Simulation summary

1. Au-Ga compound AuGa (space group P63/mmc): r²SCAN+SOC (remark: doubtful: it includes the strain energy of another functional's geometry) formation energy -0.21 eV per atom
2. La3NiPt2Sn2Zn (space group Amm2), (010) surface plane, 12.9 Å thick layer: vdW-DF2 (remark: doubtful: it includes the strain energy of another functional's geometry) surface energy 0.77 J/m²
3. Cu4ZnCdSi2S4Se4 (space group P1): PET-MAD-S 1.6+D3(BJ) (machine-learned potential) formation energy -0.59 eV per atom
4. Cd2GeP4Si (space group I-4), Bi(Cd) center (site 2 of 2), 1 of 10 replaced: PET-OMat-S (machine-learned potential) substitution energy 1.79 eV
5. CoNi2Se4 (cobalt nickel selenide) (space group C2/m), (001) surface plane, 5.3 Å thick layer: HSEsol work function 5.51 eV
6. Ca5Ir3O12 (calcium iridium oxide) (space group P-62m), Sn(Ir) center, 1 of 6 replaced: SOGGA (remark: doubtful: it includes the strain energy of another functional's geometry) substitution energy -2.49 eV
7. Pt-Ag compound Pt3Ag2 (space group I4/mmm), (101) surface plane, 8.3 Å thick layer: DFT (LDA) theoretical band gap 0.00 eV
8. LiSnBr3 (lithium tin bromide) (space group Cmc21), 2D sheet, 1 ML: rev-vdW-DF2 electron affinity 3.91 eV
9. Ca-La-Ir compound CaLaIr (space group Pnma), neutral V(La) center, supercell size: 24 atoms: hybrid DFT (HSE06) density of states within about 0.4 eV of the Fermi level 0.465 states/eV per atom
10. Y-Ag-Pd-Bi compound Y3AgPd8Bi4 (space group I4/mmm): MS0 (remark: doubtful: it includes the strain energy of another functional's geometry) energy of mixing from YPd2Bi and AgPd2Bi in the P4/mmm structure 8.759 meV/atom
11. Ca3Mg3Ni4O12 (calcium magnesium nickel oxide) (space group Cmmm): DFT (r2SCAN) density 4.250 g/cm³, mean distance to the nearest neighbour 1.944 Å, lattice constant a 5.125 Å, lattice constant b 18.43 Å, lattice constant c 5.128 Å, mean distance from Ca to its nearest neighbour 2.286 Å
12. Ag-Al compound AgAl4 (space group I4/mmm): SevenNet-0 (machine-learned potential) formation energy -0.02 eV per atom
13. Au-Ag-Zn compound AuAg5Zn6 (space group Cmmm), Ga(Zn) center (next to 6 Ag and 2 Au), 1 of 18 replaced: SG4 density of states within about 0.4 eV of the Fermi level 0.241 states/eV per atom
14. La4InTe3 (lanthanum indium telluride) (space group I4/mmm), (100) surface plane, 16.0 Å thick layer: DFT (r2SCAN) work function 3.06 eV
15. Ta-Ni compound TaNi3 (space group R-3m), (0001) surface plane, 12.8 Å thick layer: HISS (remark: doubtful: it includes the strain energy of another functional's geometry) surface energy 2.50 J/m²
16. La-Cu compound La3Cu2 (space group I4/mmm), (101) surface plane, 10.7 Å thick layer: DFT (r2SCAN) surface energy 1.01 J/m²